Calculated properties

According to GGA-PBEsol, the (001) surface of tetragonal Cr1 Ni2 (I4/mmm, tetragonal) (5.3 Å film) has a surface energy per unit area of 2.6 J m⁻².

At the r2SCAN meta-GGA level, Zr2TiN (Immm) shows a DOS within ~0.4 eV of EF of 0.680 states/eV per atom.

At the GGA-PBEsol level, a Ti atom occupying a Pd lattice site in beta-PdCu (1 in 16) shows a DOS within ~0.4 eV of EF of 0.567 states/eV per atom.

According to HSE06 hybrid DFT, a neutral Zr vacancy in Zr2BTe (P63/mmc) (32-atom cell) has a DOS within ~0.4 eV of EF of 0.379 states/eV per atom.

According to GGA-PBEsol, the (100) surface of tetragonal Cl4 Cs2 F2 Mn1 (I4/mmm, tetragonal) (10.3 Å film) has a surface energy per unit area of 0.1 J m⁻².

According to GGA-PBEsol, the (010) surface of monoclinic As4 B1 Ga2 In1 (Cm, monoclinic) (5.9 Å film) has an ionisation energy of 5.0 eV.

At the GGA-PBEsol level, SnGeSi6 (Pmm2) shows a computed ε(lowest unoccupied) − ε(highest occupied) of 0.148 eV.

According to HSE06 hybrid DFT, Cu2HgSiTe2S2 (Fmm2) has a mean atomic volume of 24 A^3/atom.

At the GGA-PBEsol level, Cu substituting for Co in ErCoIn5 (P4/mmm) (1 in 4) (remark: doubtful) shows a substitutional energy of 0.1 eV.

According to r2SCAN+rVV10, an Al atom occupying a Cr lattice site in hexagonal Cr1 O2 Sn1 (P63/mmc, hexagonal) (1 in 8) has a substitutional energy of -1.9 eV.

At the GGA-PBEsol level, tetragonal C1 Si5 Sn2 (I-4, tetragonal) shows a mean atomic volume of 20 A^3/atom.

According to r2SCAN meta-GGA, the (10-10) surface of hexagonal Pt1 Te1 (P63/mmc, hexagonal) (14.6 Å film) has a vacuum work function of 4.8 eV.

According to r2SCAN+rVV10, an Ag atom occupying an Al lattice site in zinc aluminate spinel (1 in 8) has a computed widest band gap in the vicinity of the Fermi level of 1.694 eV and a computed ε(lowest unoccupied) − ε(highest occupied) of 0.300 eV.

According to BEEF-vdW, a film, in (001) orientation, of Mn1 Ni2 (about 11 Å thick ({100} on the underlying cubic axes), with Co for the outermost Mn) has a vacuum work function of 4.9 eV.

At the HSE06 hybrid DFT level, a neutral Rh vacancy in PuRh2 (Fd-3m) (24-atom cell) shows a DOS within ~0.4 eV of EF of 0.474 states/eV per atom, a spin polarization near EF of 16.96 %, a M_tot per cell of 39.46 μB and a highest spin magnetic moment among all atomic sites of 4.864 μB.

At the HSE06 hybrid DFT level, the (010) surface of Sc3NiCu2 (Cmmm) (6.7 Å film) shows a vacuum work function of 3.4 eV.